DFT results

Within SCAN, CMgTiZr2 in P4/mmm (constrained to the MgScZr2C lattice) is found to have a density of states within about 0.2 eV of the Fermi level of 0.566 states/eV per atom.
Within DFT (r2SCAN), chromium monogermanide in P213 (biaxial ε∥ = +1.5%, (001) plane) is found to have a density of states within about 0.2 eV of the Fermi level of 0.493 states/eV per atom, a spin polarisation near the Fermi level of -56.11 %, a largest spin moment on one atom of 2.087 μB, an energy relative to the unstrained cell of 5.364 meV/atom and a mean in-plane stress, positive in tension of 4.159 GPa.
niobium gallium carbide in R3m was studied in hybrid DFT (HSE06), where its density of states within about 0.2 eV of the Fermi level equals 0.332 states/eV per atom and its mean Fermi velocity equals 5.727 10⁵ m/s.
Within r2SCAN+D3(BJ), hafnium ditelluride in P63mc (pressurized to 4.5 GPa) is found to have a density of states within about 0.2 eV of the Fermi level of 0.266 states/eV per atom.